Computed values

| Compound | Space group | Method | Shear modulus [GPa] | Young's modulus [GPa] |
|---|---|---|---|---|
| Mo15Os intermetallic | Pm-3m, #221 | DFT (r2SCAN) | 129 | 335 |
| chalcopyrite CdSiAs2 | - | r²SCAN+rVV10 | 34 | 89 |